Computed values

| Formula | Space group | Case | Theory | Remark | Result |
|---|---|---|---|---|---|
| bare MgO(100) | - | surface O atom (bonded to 4 Mg, and to C of the adsorbate; 0.3 Å above the adsorbate-free surface's top heavy atom) beside intact adsorbed hexafluorobutadiene, coverage 0.71 per nm² | r2SCAN on r2SCAN+rVV10 geometries | at best metastable, as a reacted form is lower | ground-state q_Bader(O) -1.43 e; QTAIM charge of O in the presence of the core hole, including the hole's charge -0.82 e |
| gallium monoarsenide (GaAs) | F-43m | As-site N in the core of the 30° As-core Shockley partial, Burgers vector 1/6⟨112⟩, line along ⟨110⟩, glide plane (111), core structure: glide set, with its core atoms paired along the line, one defect per 16.0 Å of line | r²SCAN | this method missed its lab check in Si; includes the potential of a charged line, which depends on the cell | binding energy to the dislocation (positive = attractive) for a mid-gap Fermi level, charge state -2 at the core and 0 in the bulk 0.76 eV |
| exchange reaction AlH2(C2H5)(g) + SiH4(g) → AlH3(g) + SiH3CH2CH3(g) | - | - | ωB97X-D3(BJ) | - | change in entropy from reactants to products at 298 K and 1 bar -3.9 J/(mol K); zero-point vibrational energy contribution to the heat of reaction 0.3 kJ mol⁻¹ |
| monoclinic hafnium(IV) oxide | - | Ti_Hf–Li_i complex, M_tot = 0 μ_B at q = +1, M_tot = 1 μ_B at q = 0 | HISS + one-dimensional multiphonon theory with HSE06 coupling | from an extrapolated curve; other routes probably dominate; depends on where the coupling is taken; such values missed their lab check badly, and real capture can be far faster | direct multiphonon electron capture cross-section at 300 K, charge state +1 1.1e-19 cm² |
| niobium disilicide (NbSi2) | P6_222 | unsupported (0001) film with a thickness of 2.2 nm, made, 10 atomic layers thick, [11-20] transport direction, T = 300 K | PBEsol on rescaled r2SCAN geometries | not checked against measurements | ballistic conductance normalised to width 10.3 G₀/nm; ballistic conductance per unit area 0.365 ×10¹⁵ S/m²; ballistic G/A as a fraction of the bulk value 1.01; relative conductivity σ/σ_bulk (constant-τ approximation, same τ for both) 0.697 |
| adsorbate-free Cu(111) | - | N atom (bonded to 2 C and P; one of 3 alike) of intact adsorbed P(NMe2)3, adsorbate coverage of 1.14 per nm² | r2SCAN ΔSCF on r2SCAN+rVV10 geometries | not checked against measurements | initial-state part of the N 1s shift (relative to N bonded to 2 C and P in gaseous P(NMe2)3, after adding the adsorbate-free surface's work function) 2.07 eV |
| 4H-carborundum | - | O_C–H_i complex, at the k site of the C sublattice, magnetization 0 μB (charge state +1) and 1 μB (charge state 0), metastable geometry in charge state +1 | DD-r2SCAN + one-dimensional multiphonon theory with HSE06 coupling | the carrier changes its orbital on the way; from an extrapolated curve; near or past the s-wave limit, so it only shows fast capture; such values missed their lab check badly, and real capture can be far faster | direct multiphonon electron capture cross-section at 300 K, charge state +1 2.2e-13 cm² |
| ordered Hf0.5Zr0.5O2 | Pc | Al_Zr–La_Zr complex, polar orthorhombic phase, Hf and Zr in alternate (001) planes, charge -1, spin 1/2, about C1 symmetry, nucleus: O with 2 Zr at 2.06 to 2.15 Å and 1 Hf at 2.13 Å, 2.65 Å from the atom with the most spin | PBEsol on HSE06 geometries | this charge is never the stable one | isotropic ¹⁷O hyperfine constant A_iso -4.58 MHz; ¹⁷O anisotropic hfi parameter (A∥ − a)/2 -8.66 MHz; oxygen-17 quadrupole coupling constant (QCC) 1.16 MHz; atomic spin population (Voronoi partitioning) 0.055 electrons |
| bare Ge(001)-2×1 | - | gain peak (mostly the Si-H stretch of SiH2 bonded to C and Ge) in the infrared difference spectrum (after less before, reacting groups only, field normal to the surface, 20 cm-1 line width) of the step SiH3CH3(g) → SiH2CH3* + H* (at the two atoms of one dimer (bare Ge and bare Ge)), lateral cell size 2.6 nm² | r2SCAN+rVV10 | not checked against measurements; the product may have lower forms | IR intensity increase ΔI per cell, as one line of the same peak height 24 km/mol |
| pristine (0001) surface of hexagonal La2O3 | - | ordered monolayer of the sulfonic acid C8H18O3S (R-SO3H → RSO3* + H*, R = octyl, H* on a surface anion), Γ = 2.99 molecules nm⁻², 2/cell | rev-vdW-DF2 | this kind of calculation missed its lab check; includes a rearrangement of the surface | SAM thickness (uncoated surface's top atom to molecules' top atom, H atoms excluded) 7.9 angstrom |
| the product complex of the gas-phase protolysis PtF6 + CH3CH(CH3)OH → Pt(CH3CH(CH3)O)F5 + HF | - | triplet | ωB97X-D3(BJ) | - | platinum–fluorine distance for the bond that the reaction cleaves 3.76 angstrom; Mayer bond order of the reaction's scissile Pt–F bond 0.03; hydrogen–oxygen distance for the bond that the reaction cleaves 2.94 angstrom; Mayer bond order of the reaction's scissile H–O bond 0.00; platinum–oxygen distance for the bond that the reaction forms 2.01 angstrom; Pt-O Mayer bond order (bond formed by the reaction) 0.58 |
| substitutional H on the Ti site 1.3 Å below the Si-terminated C49-TiSi2(021) surface | - | axes a < c < b, H sits at the side of the vacancy, whose formation is included | r2SCAN+rVV10 on rescaled rev-vdW-DF2 geometries | the same calculation in rev-vdW-DF2 missed its lab check on pure metals; the real surface would probably be partly covered by its own adatoms; metastable, as the impurity lies lower away from the site | substitutional energy of H in place of Ti (H from ½ H2 gas, Ti to bulk Ti) 3.12 eV; segregation energy relative to the equivalent site 4.5 Å below the surface (negative if this site is favored) -0.82 eV |
| COOH on Ru(0001) + 1.9 chd/nm² precoverage | - | 1.59 nm² cell, chd: 1,3-cyclohexadiene | optB88-vdW//rev-vdW-DF2 | the same calculation in rev-vdW-DF2 missed its lab check on clean surfaces | formation energy taking H2O(g), CH4(g) and H2(g) as reference states 0.95 eV |
| clean Rh(111) surface after uptake of 8.0 Cl atoms/nm² | - | lateral cell area of 0.75 nm² | r2SCAN+rVV10 | from a provisional projection; r2SCAN+rVV10's magnetism here may be an artefact | mean ICOHP in the starting surface of the rhodium–rhodium back bonds that remain intact, surface Rh subsequently bonded to 1 added Cl -1.27 eV; back-bond strength as mean ICOHP after modification, intact Rh–Rh bonds of surface Rh bonded to 1 added Cl -1.19 eV |
| V_Ga near the interface of Si3N4 on polar Al0.25Ga0.75N surfaces | - | at 0.7 Å into Al0.25Ga0.75N off interface 1, the Al0.25Ga0.75N (0001) metal-polar face bordering Si3N4, with bonds to 4 N | HSE06 | one site in one model; a metastable level; includes a wider rearrangement of the stack; this method missed its lab check; includes rebonding | ε_vert(+1→0) − E_VBM(Al0.25Ga0.75N) 3.78 eV; reorganisation energy released in charge state 0 after vertical charge transition from +1 1.06 eV; ε_vert(0→+1) − E_VBM(Al0.25Ga0.75N) 0.43 eV; reorganisation energy released in charge state +1 after vertical charge transition from 0 2.29 eV; mass-weighted displacement ΔQ between charge states +1 and 0 12.9 amu^½ Å |
| gaseous Ni(dmae)2⁺ | - | doublet, cation of: bis(2-dimethylaminoethoxo)nickel | ωB97X-D3(BJ) | - | center-to-ligand Ni-O separation 1.746 angstrom; center-to-ligand Ni-N separation 1.940 angstrom; θ(N–Ni–N) 179 °; smallest nitrogen–nickel–oxygen angle 89 °; maximum N-Ni-O angle 91 °; θ(O–Ni–O) 173 ° |
| bare Ti(0001) substrate | - | ordered monolayer of the amine C8H19N (R-NH2 → RNH2*, R = octyl), Γ = 5.39 molecules nm⁻², 2/cell | rev-vdW-DF2 | this kind of calculation missed its lab check; r2SCAN+rVV10's magnetism here may be an artefact; such tilts were far too large; without spin, though the layer may be magnetic | average chain tilt angle with respect to the surface normal 21 ° |
| interstitial oxygen close to the interface of o-HfO2(100) with amorphous SiO2 | - | 0.1 Å into the orthorhombic HfO2 from interface 1, bonded to 4 Hf at charge +1, bonded to 3 Hf at charge -2 | HISS | one site in one model; shallow levels aren't counted; the defect moves or rebonds away from this site; its depth differs with its charge | stable charge state with the Fermi level at the VBM of orthorhombic HfO2 1 e; most stable charge state for E_F at the conduction band minimum of orthorhombic HfO2 -2 e |
| amorphous In-Zn oxide (In:Zn = 5:1) | - | O atom (neighbours Zn at 2.00 Å (which has 5 O), Zn at 2.02 Å (4 O), Zn at 2.16 Å (5 O), In at 2.18 Å (5 O); 2.75 Å from the defect) at an O vacancy (charge 0; the missing O was bonded to 3 In; nearest metals In at 1.8 Å, In at 1.9 Å, In at 2.2 Å, Zn at 3.4 Å and Zn at 3.5 Å) | r2SCAN with half a core hole | such values missed their lab check; a learned potential made the glass; it may ionize in a larger cell; includes a lasting rearrangement of the glass | defect-induced shift of the same atom's O K-edge onset -0.81 eV; defect-induced shift of the same atom's O K-edge absorption centroid -0.07 eV |
| Ir(Me-amd)(CO)2 adsorbed on Ir(111) precovered with 5.6 NH per nm² | - | 1.61 nm² cell, Me-amd: N,N'-dimethylacetamidinate | rev-vdW-DF2 | the layer has a lower arrangement that the search missed; the search may have missed a lower arrangement of the layer | d(Ir–C) in the adsorbate 1.86 angstrom; d(C–O) in the adsorbate 1.16 angstrom |
| alpha-quartz silicon(IV) oxide | - | N_O–Na_i complex, charge +1, spin 1/2, about C1 symmetry, nucleus: O with 2 Si at 1.61 Å, 2.67 Å from the atom with the most spin | r2SCAN on HSE06 geometries | in a test radical the isotropic part was over 25% off the all-electron value | isotropic ¹⁷O hyperfine constant A_iso -13.2 MHz; ¹⁷O anisotropic hfi parameter (A∥ − a)/2 -5.52 MHz |
| the reaction SiH2(CH3)2* → SiH(CH3)2* + H* on Ni(111) | - | - | optB88-vdW//rev-vdW-DF2 | the same calculation in rev-vdW-DF2 missed its lab check; it probably has a faster way to split; no saddle was found on the path | barrier along the proposed path, relative to the adsorbed reactant 0.00 eV; E_max of the proposed path vs. gas-phase reactant -0.41 eV |
| rutile tin(IV) oxide | P4_2/mnm | As_O, orientationally averaged, +3 charge state, As displaced on relaxation into an interstitial–vacancy-like pair, without phonon–carrier scattering | HSE06 (partly with r2SCAN force constants) + T-matrix and Boltzmann transport | the same calculation in r2SCAN missed its lab check on dopants that give free carriers; the defect's scattering is probably a little low | phonon thermal conductivity at 300 K and a defect density of 1 × 10¹⁷ cm⁻³ 47.6 W m⁻¹ K⁻¹; κ_ph (T = 300 K, n_def = 1 × 10¹⁸ cm⁻³) 46.8 W m⁻¹ K⁻¹; phononic thermal conductivity at 300 K with 1 × 10¹⁹ defects per cubic centimetre 40.4 W m⁻¹ K⁻¹; phonon thermal conductivity at 300 K and a defect density of 1 × 10²⁰ cm⁻³ 22.0 W m⁻¹ K⁻¹; phonon heat conductivity for 1 × 10²¹ defects per cubic centimeter at 300 K 7.89 W m⁻¹ K⁻¹ |
| protolytic ligand substitution of HfCl4(g) with (CH3)3CNH2(g) that produces Hf((CH3)3CNH)Cl3(g) and releases HCl(g) | - | - | ωB97M-V//ωB97X-D3(BJ) | this method missed its lab check on activation energies; the saddle lies below the separated products | enthalpy barrier at 298 K with respect to the free reactants on the singlet potential energy surface 51.2 kJ mol⁻¹ |
| clean Al(100) + 3.1 Cl/nm² | - | recoil ejection of AlCl from the surface, kick along the outward normal to the group fragment of 1 Al and 1 Cl as a whole, which has 1 Al-Al and 2 Al-Cl bonds to the surface and whose Al lies 1.87 Å below the highest atom, 1.27 nm² cell at 0 K | r²SCAN | - | mean Bader charge ⟨q_Cl⟩ of its bonding partners before the recoil -0.87 e |
| Hf0.25Zr0.75O2:Sc (12.5 cat%) in the monoclinic P21/c phase with compensating V_O on 3.12% of sites | - | unstressed, disorder represented by a single Zr21Hf7Sc4O62 quasirandom cell | r2SCAN+rVV10 | - | angle between the a and c axes of the monoclinic cell (β) 99.3 °; volume per cation 34.80 Å^3 |
| wurtzite AlN | P63mc | P on Al's site, charge 0, C3v symmetry | PBEsol at r2SCAN's lattice | - | mean separation of the defect's phosphorus atom from 3 neighbouring nitrogen atoms 1.778 angstrom |
| 5-coordinated surface site of GaF3 (01-12) | - | ligand transfer F* + Al(C2H5)3 → C2H5* + AlF(C2H5)2, which hands C2H5 to a top Ga atom (originally bonded to 5 F), lateral cell area of 2.01 nm² | r2SCAN+rVV10 | not checked against measurements | initial-state adsorption energy E_ads (negative values indicate binding) -2.83 eV; energy of the separated products relative to the separated reactants -0.63 eV; ΔE from separated reactants to adsorbed products, prior to desorption -2.92 eV; E_des of the gaseous product 2.29 eV; E_rxn for the most stable form of the surface found, isolated reactants to isolated products -0.85 eV |
| monoclinic gallium sesquioxide | - | Pd_Ga, octahedrally coordinated Ga site, charge state +1, 1×10²⁰ defects per cm³, relaxation time approximation at 300 K, excluding scattering by free carriers | PBEsol (partly with r2SCAN force constants) + T-matrix and Boltzmann transport | the same calculation in r2SCAN missed its lab check on dopants that give free carriers; the defect's scattering is probably a little low | frequency up to which the spectral thermal conductivity integrates to 50% of κ_lat 2.2 THz; phonon mean free path (MFP) at which cumulative κ reaches 50% of the total 76 nm |
| monoclinic zirconium(IV) oxide | P2_1/c | C_O–Mg_Zr complex, charge -1, spin 1/2, on the O site with 3 Zr at a mean 2.09 Å, about C1 symmetry, nucleus: Zr with 6 O at 2.05 to 2.29 Å and 1 C at 2.61 Å, 2.61 Å from the atom with the most spin | HSE06 | this charge is never the stable one; the isotropic part lacks core polarization | ⁹¹Zr dipolar hyperfine term T (A∥ = a_iso + 2T) -9.40 MHz |
| reaction MoCp(CO)* → Mo(Cp)* + CO* on Mo(111) | - | - | harmonic transition-state theory on RPBE//rev-vdW-DF2 | an adsorbate's ring lies on the surface, and has nearly left its metal | log₁₀ of the forward rate constant k_f (s⁻¹) at 200 °C 13.0; log₁₀ of the forward rate constant k_f (s⁻¹) at 300 °C 13.1; log₁₀ of the forward rate constant k_f (s⁻¹) at 400 °C 13.1 |
| Ti2CN | I41/amd | O migration by the interstitial mechanism, at rest O takes a site of N and pushes that atom out, in the fastest direction, along [001], under 1 bar each of H2O and H2, as if the solution stayed dilute and no compound formed | r2SCAN + harmonic transition-state theory | not checked against measurements; the lowest interstitial has a host atom off its site, which may take a high barrier to reach; in the undisturbed crystal it would dissolve less, bind to vacancies much more strongly and perhaps move faster; reaching this path from the most stable site may cost more | base-10 logarithm of the permeability in atoms per meter per second at 100 °C -45.2; base-10 logarithm of the permeability in atoms per meter per second at 400 °C -16.1; base-10 logarithm of the permeability in atoms per meter per second at 800 °C -2.6 |